First-principles data

HSE06 + SOC run on dicesium trisulfide (Cs2S3) in Cmc2_1, electrons finished: (S²σ/τ)_max at room temperature = 5.4 ×10¹⁰ W/(m K² s), (S²σ/τ)_max at T = 600 K = 15 ×10¹⁰ W/(m K² s), (S²σ/τ)_max at T = 900 K = 25 ×10¹⁰ W/(m K² s)